With r2SCAN+rVV10, we obtain for ZnNiP2S6 (P21) a formation energy of -0.5 eV per atom.

Calculations on K2ScSb3Se4 (R-3m) with r2SCAN+rVV10 yield a formation energy of -1.0 eV per atom.

With r²SCAN, we obtain for RhAuSn4 (P4/mmm) a formation energy of -0.2 eV per atom.

With r²SCAN, we obtain for La5Co12Al54 (P6/mmm) a formation energy of -0.4 eV per atom.

With r²SCAN, we obtain for Gd₂UO₆ (gadolinium uranium oxide) (P3̄m1) a formation energy of -3.7 eV per atom.

Calculations on the Re-Pt compound Re₃Pt₄ (P6₃/m) with r²SCAN yield a formation energy of -0.1 eV per atom.

With r²SCAN, we obtain for MgCdPtO₄ (magnesium cadmium platinum oxide) (Imma) a formation energy of -1.5 eV per atom.

Calculations on CMoN₂Zr₂ (I4/mmm) with r²SCAN yield a formation energy of -1.2 eV per atom.